Computed values

HSE06 on r2SCAN geometries predicts that an additional potassium atom in the amorphous SnO$_2$ matrix (+1 charge state, average over supercells) (remark: not checked against measurements; a learned potential made the glass) has a barrier to migrate 10 Å from its lowest site of 3.72 eV.
PBEsol on r2SCAN geometries gives an additional tin atom in the amorphous TiO$_2$ matrix (+4 charge state, average over supercells) (remark: not checked against measurements; a learned potential made the glass; a lower path may be missing) a barrier to migrate 10 Å from its lowest site of 2.75 eV.
DFT (r2SCAN) predicts that an extra Ni atom in amorphous SiO2 with one OH group to six Si (charge 0, mean over cells) (remark: not checked against measurements; the glass is a bond-switching model; a lower path may be missing) has a barrier to migrate 10 Å from its lowest site of 2.09 eV.
DD-PBE0 on r2SCAN geometries gives an additional titanium atom in the amorphous La$_2$O$_3$ matrix (+4 charge state, average over supercells) (remark: not checked against measurements; a learned potential made the glass; a saddle is unconfirmed; a lower path may be missing; the glass settles at the lowest site, which raises the barrier) a barrier to migrate 10 Å from its lowest site of 8.56 eV.